Simulation summary

1. hexagonal Sr4Pd5Zn3 in P-6m2: r2SCAN+rVV10 mean density of states in a window of roughly ±0.4 eV centred on EF 0.357 states/eV per atom
2. tetragonal Ba2Fe2OSe2F2 in I4/mmm, (100) facet, 8.2 Å slab: PBEsol mean density of states in a window of roughly ±0.2 eV centred on EF 0.536 states/eV per atom, largest single-site spin moment (m_max) 3.105 Bohr magnetons
3. CaPtSiGe2 in I4mm, (100) surface, 17.4 Å film: r²SCAN surface energy γ 0.80 J m-2
4. monoclinic Ca3Zn2Ga9 in C2/m, Ca-site Zr (12-fold site), 1 of 6 replaced: optB88-vdW mean density of states in a window of roughly ±0.4 eV centred on EF 0.319 states/eV per atom
5. Cs2SrGe2Se4 in C2/m: r²SCAN volume 32.8 A^3/atom
6. monoclinic Y2GeO5 in C2/c, O-site Si (site 5 of 5), 1 of 20 replaced: GW (G0W0@r2SCAN) (remark: doubtful) calculated maximum gap around the Fermi energy 2.623 eV
7. monoclinic MgHgTeSe in Pm: PBEsol directionally averaged hole effective mass (harmonic mean) 0.447 m0, Hill-averaged shear modulus GH 13.32 GPa, VRH Young's modulus 36.21 GPa, highest zone-center phonon frequency of the computed cell 271.4 1/cm, mixing energy relative to MgHgTe2 and MgHgSe2 in the Pmn21 structure 12.88 meV per atom, Poisson's ratio (Hill) 0.359
8. tetragonal Ca2Zn3 in P4/mbm, (100) facet, 14.1 Å slab: OFR2 (remark: doubtful: it includes the strain energy of another functional's geometry) surface energy γ 0.71 J m-2
9. tetragonal NbV5Mo2 in I4/mmm, neutral Nb monovacancy, 32-atom supercell: r²SCAN mean radial shift ⟨Δr⟩ of the defect's first neighbours (negative if inward) -0.100 Å, maximum host-atom displacement 0.100 Å
10. tetragonal Nb3B2 in P4/mbm, B-site Br, 1 of 12 replaced: PBEsol ΔE_sub 3.88 eV
11. monoclinic BaAu4As2 in C2/m: AM05 (remark: doubtful: it includes the strain energy of another functional's geometry) formation energy per atom -0.22 eV/atom
12. Ti2GeN in R-3m: TM mean density of states in a window of roughly ±0.4 eV centred on EF 0.672 states/eV per atom